First-principles data

Mg5Pd3Zn (space group P63/mcm) was studied in r2SCAN, where its unscreened Drude plasma frequency ħω_p equals 5.77 eV, its unscreened plasma energy (minimum over polarisation directions) equals 5.57 eV, its lowest plasmon excitation energy equals 11.24 eV, its localised surface plasmon Q factor (−ε1/ε2) for 633 nm light equals 1.6, its solar absorptance of an opaque sample equals 21 % and its visible light transmittance of a 10 nm film equals 35 %.
Sr₆PdAu₅ (space group Cmmm) was studied in r2SCAN, where its formation energy equals -0.73 eV per atom.
MgRh₄ (space group I4/m) was studied in r2SCAN, where its spectral width of the indefinite-permittivity range equals 0.00 eV and its average imaginary part of the interband relative permittivity (800–2500 nm) equals 89.
Ta₂MoSi₆ (space group C222) was studied in r2SCAN (remark: metallic, and in good metals electrons carry most of the heat), where its κe (Wiedemann–Franz, 300 K) equals 17 W m⁻¹ K⁻¹, its bulk-to-shear modulus ratio equals 1.28, its longitudinal wave speed cL equals 7.09 km s⁻¹, its transverse elastic wave velocity vt equals 4.39 km s⁻¹, its average acoustic velocity equals 4.84 km s⁻¹, its Debye temperature (ΘD) equals 597 K and its minimum lattice thermal conductivity equals 1.5 W m⁻¹ K⁻¹.
Within r2SCAN, MgPtAgIn (space group F4̄3m) is found to have a shear modulus of 32.2 GPa, a Young modulus of 88.5 GPa, a negative ratio of transverse to axial strain of 0.37, a density ρ of 10.5 g/cm^3, a bulk modulus −V(∂P/∂V) of 116 GPa and an elastic anisotropy index Aᵁ of 4.9.
Within r2SCAN+rVV10 shifted to the HSE06 gap, C₈H₂₄AsInSi₂ (space group P1̄) is found to have a refractive index n (λ → ∞) of 1.75, a clamped-ion dielectric permittivity ε(∞) of 3.05, an index of refraction at 589 nm of 1.79, a long-wavelength Δn of 0.019, a double refraction for 589 nm light of 0.021 and a Vd of 27.
BaCuCr₂O₈ (space group P1̄) was studied in r2SCAN, where its elastic constant C44 equals 29.3 GPa, its elastic constant C55 equals 41.4 GPa, its elastic constant C66 equals 36.2 GPa, its elastic constant C14 equals -16.6 GPa, its elastic constant C15 equals -5.1 GPa and its elastic constant C16 equals 7.8 GPa.
FePaF₆ (space group Immm) was studied in r2SCAN+U, where its cell volume per atom equals 19.4 Å^3/atom.
wurtz-stannite Cu₂MnSiS₄ was studied in r2SCAN, where its bulk modulus K equals 81 GPa.
Within r2SCAN, Li₃ScU₂Se₆ (space group C2/m) is found to have a minimum lithium–selenium bond distance d_min of 2.75 Å, a minimum scandium–selenium bond distance d_min of 2.75 Å and a minimum uranium–selenium bond distance d_min of 2.92 Å.
K₂PbHfTe₄ (space group P2/m) was studied in HSE06, where its calculated min. direct gap equals 0.96 eV, its calculated electronic band gap Eg with SOC included equals 0.71 eV and its calculated minimum direct band gap with spin-orbit coupling equals 0.81 eV.
ZnGeTeO₆ (space group P312) was studied in r2SCAN, where its effective mass of holes in the a–b plane equals 14 mₑ and its m*h,∥c equals 1.5 mₑ.
KC₃O₄N₃ (space group C2/m) was studied in r2SCAN, where its pressure derivative of the band gap equals -112 meV/GPa, its calculated band gap volume deformation potential equals 1.71 eV, its calculated derivative of the smallest direct gap with respect to ln V equals 1.19 eV and its bulk modulus −V(∂P/∂V) equals 15.2 GPa.
Sr₂NiPd₄As₃ (space group P4̄m2) was studied in r2SCAN, where its cell volume per atom equals 19.3 Å^3/atom.
Within r2SCAN+rVV10, Y₃SbSe₂ (space group Immm) is found to have an average QTAIM atomic volume of Y of 16.4 Å³, an average QTAIM atomic volume of Sb of 39.6 Å³ and an average QTAIM atomic volume of Se of 32.5 Å³.
CdAlBO₄ (space group I4̄) was studied in r2SCAN with spin–orbit coupling, where its SOC-induced valence-band spin splitting equals 0.00 meV and its energy separation of the spin-split conduction bands equals 0.00 meV.